DFT results

PET-MAD-S 1.6 (machine-learned potential) run on tetragonal BaMg₄GeSi₂ (P4/mmm, No. 123), neutral barium vacancy (V_Ba), 32-atom host supercell, chemical potentials taken from the elemental phases finished: energy of formation = 3.03 eV
hybrid DFT (HSE06) run on monoclinic ordered CdSe₀.₅Te₀.₅ (Cm, No. 8), phosphorus at the selenium position (P_Se) (site 4 of 4), 1-in-8 replacement finished: calculated maximum bandgap in the neighbourhood of the Fermi energy = 1.272 eV, calculated highest occupied to lowest unoccupied eigenvalue gap = 0.000 eV
hybrid DFT (HSE06) run on hexagonal ordered TaAs₀.₄P₀.₆ (P6̄m2, No. 187), aluminum at the arsenic position (Al_As), 1-in-6 replacement finished: density of electronic states g(E) within roughly 0.4 eV on either side of the Fermi level = 0.251 states/eV per atom
hybrid DFT (HSE06) run on trigonal Mg₂SiO₄ (P3̄m1, No. 164) finished: calculated maximum bandgap in the neighbourhood of the Fermi energy = 6.662 eV, calculated highest occupied to lowest unoccupied eigenvalue gap = 6.662 eV; vs measured: Mg2SiO4 (forsterite, Pnma): band gap = 8.8 eV (298 K, approximate value)